First-principles data

reactant complex of the gas-phase reaction Ru(cyclo[CHCHCHCHN])(EtCp) + Si(O)(OSiH3)3 → Ru(cyclo[C(CHCH3)CHCHCHCH])(cyclo[CHCHCHCHN]) + Si(OH)(OSiH3)3, doublet; second reactant: a molecular model of a non-bridging oxygen, which is an Si-O radical; surface modeled: silica by ωB97X-D3(BJ) => distance between the C and H atoms whose bond is broken in the reaction 1.10 Å, MBO of the C–H bond that breaks in the reaction 0.92, r_O–H (bond formed during the reaction) 2.60 Å, Mayer bond order for the oxygen–hydrogen bond established in the course of the reaction 0.00
abstraction Ta(CH3O)5(g) + NH2(g) → Ta(CH3O)4(HCHO)(g) + NH3(g) by ωB97X-D3(BJ) => first reactant's reacting C–H bond length 1.10 Å, MBO of the reacting C–H bond in reactant 1 0.96, Hirshfeld stockholder charge of the first reactant's tantalum atom 0.87 e, C Hirshfeld charge (reaction site, first reactant) -0.03 e
gas-phase abstraction SiH(N(CH3)2)3 + H → SiH(N(CH2)(CH3))(N(CH3)2)2 + H2 by ωB97X-D3(BJ) => first reactant's reacting C–H bond length 1.10 Å, MBO of the reacting C–H bond in reactant 1 0.95, C Hirshfeld charge (reaction site, first reactant) -0.06 e
gas-phase abstraction Si(CH3)3(N(CH3)2) + CF3 → Si(CH3)3(N(CH2)(CH3)) + CHF3 by ωB97X-D3(BJ) => distance between the newly bonded C and H atoms in the second product 1.10 Å, Mayer bond index for the C-H bond formed in the second product 0.99, charge on the carbon centre in the second product by Hirshfeld partitioning 0.21 e